formula & space group & case & theory & remark & result \\
\hline
4H-SiC & P6_3mc, No. 186 & As substituting for Si (As_Si), 4H, Si(k) site, q = +1, defect concentration 1×10²⁰ cm⁻³, free-carrier scattering neglected, directionally averaged & HSE06 (partly with r²SCAN force constants) + T-matrix and Boltzmann transport & the same calculation in r2SCAN missed its lab check on dopants that give free carriers; the defect's scattering is probably a little low & lattice thermal conductivity at 300 K (with only the defect's force-constant change) 458 W/(m K) \\
RuAl & Pm-3m, No. 221 & free-standing 2.95 nm thick (110) film, 14-layer slab & PBEsol on rescaled r²SCAN geometries & functionals differ widely on its moments & density of states at the Fermi level 0.815 states/(eV atom) \\
Rb_i in amorphous Si3N4 & - & q = +1, mean over supercells & DFT-r2SCAN & not checked against measurements; a learned potential made the glass; the guest binds to a flaw of the glass in some cells; a lower path may be missing & barrier to migrate 10 Å from its lowest site 6.98 eV \\
gas-phase reaction [SnEt2]2 → 2 SnEt2 & - & - & a collision-limit estimate on ωB97M(2)//PBE0-D3(BJ) & not checked against measurements & log10 of an upper bound on the high-pressure rate constant in s⁻¹ (200 °C) 4.4; log10 of an upper bound on the high-pressure rate constant in s⁻¹ (300 °C) 6.9; log10 of an upper bound on the high-pressure rate constant in s⁻¹ (400 °C) 8.7 \\
Hf0.5Zr0.5O2 + 18.8 at.% Sc (cation basis), orthorhombic Pbca, antipolar, with 4.69% of O sites empty to balance the dopant charge & - & 0 GPa, Hf13Zr13Sc6O61 quasirandom supercell, single configuration & DFT-r2SCAN & not checked against measurements & shortest edge of the pseudocubic cell 5.059 Å; middle edge of the pseudocubic cell 5.098 Å; longest edge of the pseudocubic cell 5.175 Å \\
YNi12B6 & R-3m, No. 166 & at the r2SCAN equilibrium geometry & PBEsol + Boltzmann transport with a constant mean free path & the same calculation in r2SCAN missed its lab check & apparent carrier density from the size of the mean Hall coefficient at 295 K 20.3 ×10²² cm⁻³; Hall mobility at 295 K per nm of mean free path 0.225 cm²/(V s) \\
reduced-density amorphous InGaZnO4 (ρ = 4.75 g cm⁻³) & - & Zn atom (bonded to 4 O; to 5 O without the defect; 2.60 Å from the defect) at an O vacancy holding two H (charge +2; as one H on metal and a hydroxyl; the missing O was bonded to 2 In, 1 Ga and 1 Zn; nearest metals Ga at 1.9 Å, In at 2.2 Å, In at 2.6 Å, Zn at 2.6 Å and Zn at 3.5 Å) & HSE06 on r²SCAN geometries & such values missed their lab check; a learned potential made the glass & quadrupole coupling C_Q of ⁶⁷Zn -47.0 MHz \\
RuSi & Pm-3m, No. 221 & S trapped at a vacancy of Si, S coordination: 8 Ru + 5 Si & DFT-r2SCAN & rough, from a coarse k-mesh & relaxation volume 3.5 Å³ \\
GaAs & - & Al interstitial (Al_i) & DD-RSH-CAM & a charge may not be stable; a lower state may be missing; the guest may have taken a host atom's site; spin-orbit coupling matters here, and is left out; this method missed its lab check & transition level above valence band (+3/+1) 0.25 eV; transition level below conduction band (+3/+1) 1.32 eV \\
elementary step SiH4* → SiH3* + H* on F-covered Mo(110) with 7.1 preadsorbed F atoms per nm² & - & periodic surface cell of 1.12 square nanometres & rev-vdW-DF2 & this method missed its lab check on clean surfaces' barriers; the layer rearranges into a higher form than its reference, and a lower one may exist & energy of the transition state relative to the gas-phase reactant -1.78 eV \\
amorphous oxide with a metal composition of In:Ga:Zn = 5:1:6 & - & O atom (bonded to 1 In and 3 Zn at 1.93 to 2.20 Å), melt-quench model no. 2, without defects & DFT-r2SCAN & such values missed their lab check; a learned potential made the glass & quadrupole coupling C_Q of ¹⁷O -2.31 MHz; field-gradient asymmetry η 0.44 \\
aqueous cleavage of the Zn-O bond of Zn(OH)(H2O)2-OSn(OH)3 (a cluster model of an oxide of In, Ga, Zn or Sn, such as IGZO or ITO) by F⁻ & - & 3 added explicit waters, c(etchant) = 1 mol/L, via initial addition of the new group to the metal & PBE0-D3(BJ)/SMD//B3LYP-D4 & this method missed its lab check; includes the metal's uptake of water; the metal may hold too few waters; forms with a further bridge, which can be much lower, were left out & Gibbs energy of the reactant complex relative to the separated reactants (25 °C) -64.1 kJ/mol; Gibbs energy of the first transition state relative to the separated reactants (Zn-F forms, 25 °C) -34.9 kJ/mol; Gibbs energy of the intermediate relative to the separated reactants (with the bond whole and a new group other than water on the metal, 25 °C) -83.1 kJ/mol; Gibbs energy of the second transition state relative to the separated reactants (Zn-O breaks, 25 °C) -48.1 kJ/mol; Gibbs energy of the product complex relative to the separated reactants (25 °C) -70.7 kJ/mol \\